Task: estimate the r2SCAN+U result for Li2CoPO4F (Pnma).
Answer: (V_filled − V_empty)/V_empty for Li insertion 0.4 %, average potential vs. Li metal for complete Li removal 5.20 V, average binding energy per Li atom 5.20 eV, E_hull of the fully Li-depleted phase (that phase excluded from the hull) 233 meV atom⁻¹ and cathode specific energy vs. Li metal 1491 Wh/kg